DFT-PBEsol predicts that Fe₂Pt₃Ni₂ (space group I4mm, tetragonal) has an E_form of -0.11 eV atom⁻¹.